Calculated properties

formula & space group & case & method & remark & result \\
\hline
substitutional boron on an ruthenium site in a-Ru$_{50}$Zr$_{50}$ & - & site-averaged & DFT (r2SCAN) & not checked against measurements; a learned potential made the glass; sites were chosen for an easy hop of the host's atom & migration barrier into a neighboring Ru vacancy 1.13 eV \\
the gas-phase ligand exchange Ta(N(CH3)2)5 + AlH(CH3)2 → TaH(N(CH3)2)4 + Al(N(CH3)2)(CH3)2 & - & - & transition-state theory with Eckart tunneling on ωB97M-V//ωB97X-D3(BJ) & not checked against measurements; in ωB97M-V at 300 °C it's limited by collisions, so only an upper bound; overstated, as the saddle lies below the reactants & log10 of the per-collision reaction probability at 100 °C in the high-pressure limit 0.0; log10 of the per-collision reaction probability at 200 °C in the high-pressure limit 0.0; log10 of the per-collision reaction probability at 300 °C in the high-pressure limit 0.0; log10 of the per-collision reaction probability at 400 °C in the high-pressure limit 0.0 \\
2H-WSe$_{2}$ (space group P63/mmc) with Te replacing 2.08% of the Se atoms (6.7×10²⁰ cm⁻³) & - & ordered uncharged dopants in a bulk layered crystal, r2SCAN+rVV10-optimized lattice of the undoped material, spin-orbit effects ignored & TASK on r2SCAN+rVV10 geometries & not checked against measurements & conduction band velocity renormalization v/v$_{undoped}$ at the nominal Fermi level for one electron per dopant (corrected for Brillouin-zone folding) 1; retained spectral weight (unfolded conduction band, at the level for 1 electron/dopant) 98 %; projection of the conduction band onto Te atoms at the Fermi energy for one electron per dopant atom 1.2 %; contribution of the replaced host atom to the conduction band before doping, at the Fermi level for one electron per dopant 0.5 % \\
alpha-quartz silicon(IV) oxide & P3$_{2}$21, trigonal & As$_{Si}$-C$_{O}$, total spin moment of 1 μB in the +2 charge state and 0 μB in the +1 charge state & DD-r2SCAN & it has rearranged away from the named sites; the same atoms are lower as another defect & generalized coordinate change ΔQ, charge states +2/+1 3.02 amu^½ Å; largest atomic displacement between the +2 and +1 charge states 0.21 Å \\
rearranged form of bare monoclinic ZrO2(001), after replacing 5.6 O per nm² by S & - & surface unit cell of 1.07 nm² & r2SCAN+rVV10 & a rebuilt layer, which a real surface needn't reach & number of severed backbonds in the slab cell 2 \\
hydroxylated bixbyite In2O3(111), with 3.4 bridging OH per nm² & - & O atom (in C2H6InO3; bonded to C and O) of the adsorbed product of the step O-InMe2* + O3 → O-InMe(CH2-OOOH)* (earlier: InMe3 binds at O-H and loses Me as CH4), coverage 0.56 per nm² & r2SCAN on r2SCAN+rVV10 geometries & the product may have lower forms & Bader charge on O in the ground state -0.55 e \\
β-gallium sesquioxide & C2/m, monoclinic & Pb$_{Ga}$, charge 0, spin 1/2, on the Ga site with 6 O at a mean 2.00 Å, about Cs symmetry, nucleus: O with 2 Ga at 1.81 Å and 1 Pb at 2.19 Å, 2.19 Å from the atom with the most spin & r2SCAN on HSE06 geometries & this charge is never the stable one; in a test radical the isotropic part was over 25% off the all-electron value & isotropic ¹⁷O hyperfine constant A$_{iso}$ -115 MHz; ¹⁷O dipolar hyperfine coupling T (A∥ = a$_{iso}$ + 2T) -15.5 MHz \\
zinc blende boron monophosphide & F$\bar{4}$3m, cubic & Ni$_{B}$, +1 charge state, 1 × 10²⁰ defects per cm³, excluding phonon scattering by free carriers & r2SCAN + T-matrix and Boltzmann transport & this method missed its lab check on dopants that give free carriers; rough, as its electronic state depends on the k-points & lattice contribution to the thermal conductivity at 200 K 163 W/m-K; lattice contribution to the thermal conductivity at 400 K 86.9 W/m-K; lattice contribution to the thermal conductivity at 600 K 65.4 W/m-K \\
AgCl(100) & - & reaction AgBr* → Ag vacancy + AgBr(g) at a top Ag atom (originally bonded to 4 Cl), 1.81 nm² cell & ωB97M-V//r2SCAN+rVV10 & not checked against measurements; the whole slab distorted, so it may not be the real surface & E$_{des}$ of the etch product 3.13 eV \\
gaseous ZnCl(NEt2) & - & name: chloro(diethylamido)zinc & binary-encounter-Bethe (BEB) theory on G0W0 levels//ωB97X-D3(BJ) & this method missed its lab check & maximum of the total ionization cross section σ$_{ion}$(E) for electron collisions 20.1 Å² \\
Cr/Cu(111) (single adatom, B step, triangular microfacet) & - & - & DFT (PBEsol) & the same calculation in r2SCAN+rVV10 missed its lab check on metal adatoms & adsorption energy at the base of the step, with respect to an isolated atom (negative means binding) -3.257 eV \\
zinc blende gallium monophosphide & - & Ag$_{Ga}$, lowest formation energy configuration for each q & DD-r2SCAN & not checked against measurements & min eig(P$_{ij}$), elastic dipole tensor, q = -1, E$_{F}$ − E$_{VBM}$ = 0 (positive for expansion) -2.5 eV; middle principal elastic dipole moment at charge -1, Fermi level at VBM (sign convention: positive expands the crystal) 5.0 eV; most positive principal value of the elastic dipole tensor for charge state -1, Fermi level pinned at the VBM (positive for an expansive defect) 5.0 eV \\